First-principles data

Calculations on the reaction Ru(tmm)(CO)2* → Ru(tmm)(CO)* + CO* on Ru(10-15) (tmm: trimethylenemethane) with r²SCAN+rVV10//rev-vdW-DF2 (remark: the same calculation in rev-vdW-DF2 missed its lab check) yield a forward activation barrier from the adsorbed reactant of 0.24 eV.

With RPBE//rev-vdW-DF2, we obtain for the reaction CH3CH(CH3)OH* → CH3CH(CH3)O* + H* on Ir(111) precovered with 11.6 F per nm² (1.03 nm² cell) a forward activation barrier from the adsorbed reactant of 1.55 eV and a coverage-induced shift of the transition-state energy from its clean-surface value, both relative to the gas phase of -0.21 eV.

With rev-vdW-DF2, we obtain for the elementary step Al(CH₃)₂BrCl* + * → Al(CH₃)₂Br* + Cl* on Al₃Ta(110) with Al termination (remark: this method missed its lab check; an earlier saddle may be higher) a forward activation barrier from the adsorbed reactant of 0.56 eV.

With rev-vdW-DF2, we obtain for C₂H₆(a) → C₂H₅(a) + H(a) on the Si-terminated (112) face of the tetragonal polymorph of MoSi₂ (remark: this method missed its lab check) a forward activation barrier from the adsorbed reactant of 1.36 eV and a transition-state energy relative to the gas-phase reactant of 1.12 eV.

Calculations on the SiH₂Cl* → SiH₂* + Cl* step on ruthenium/silicon-terminated CsCl-type RuSi(110) with r²SCAN+rVV10//rev-vdW-DF2 (remark: the same calculation in rev-vdW-DF2 missed its lab check) yield a forward activation barrier from the adsorbed reactant of 0.80 eV.

With rev-vdW-DF2, we obtain for the reaction AlH(acac)* → Al(acac)* + H* on Rh(111) (acac: acetylacetonate) (remark: this method missed its lab check) a forward activation barrier from the adsorbed reactant of 0.07 eV.

Calculations on the reaction Co(tmeda)* → Co(CH3N(CH2)CH2CH2N(CH3)CH3)* + H* on Si-terminated CoSi2(111) (tmeda: tetramethylethylenediamine) with r²SCAN+rVV10//rev-vdW-DF2 (remark: the same calculation in rev-vdW-DF2 missed its lab check) yield a forward activation barrier from the adsorbed reactant of 1.16 eV.

Calculations on the surface dissociation step B2(ad) → 2 B(ad) on molybdenum(321) with RPBE//rev-vdW-DF2 yield a forward activation barrier from the adsorbed reactant of 1.05 eV.